We ran PET-MAD-S 1.6+D3(BJ) (machine-learned potential) on neutral antisite Bi on the Sb sublattice (BiSb) (site 1 of 3) in BiSb3Se2Te4 [#1] (30-site supercell, all Δμ = 0 relative to the elemental phases) and found that its formation energy is -0.38 eV.
When a neutral In vacancy in InGaSbBi [R3m] (28-atom cell, from the pure elements) is calculated with r²SCAN+D4 (remark: doubtful: it includes the strain energy of another functional's geometry), the formation energy is 1.20 eV.
When a neutral N self-interstitial (N_i) in Zr3CN [#161] (30-site supercell, all Δμ = 0 relative to the elemental phases) is calculated with DFT (PBE), the formation energy is -3.31 eV.
When a neutral As monovacancy (VAs) in half-Heusler TiCoAs (24-site supercell, all Δμ = 0 relative to the elemental phases) is calculated with DFT (PBEsol), the formation energy is 5.71 eV.
We ran PET-OMat-S (machine-learned potential) on a neutral Se monovacancy (VSe) (site 1 of 2) in ordered HfS0.5SeTe0.5 [#156] (24-site supercell, all Δμ = 0 relative to the elemental phases) (remark: doubtful: it includes the strain energy of another functional's geometry) and found that its formation energy is 3.41 eV.
We ran LAK on a neutral Zr monovacancy (VZr) in ordered Zr0.5Ti0.5O2 [#119] (30-site supercell, all Δμ = 0 relative to the elemental phases) (remark: doubtful: it includes the strain energy of another functional's geometry) and found that its formation energy is 17.47 eV.
We ran MACE-MPA-0 (machine-learned potential) on a neutral O interstitial in r-BN [R3m] (50-atom cell, N-rich) (remark: doubtful: it includes the strain energy of another functional's geometry) and found that its formation energy is 1.13 eV.
When a neutral Sn self-interstitial (Sn_i) in ordered SnS1.25Se0.75 [#8] (24-site supercell, all Δμ = 0 relative to the elemental phases) is calculated with PET-OMat-S (machine-learned potential), the formation energy is -0.02 eV.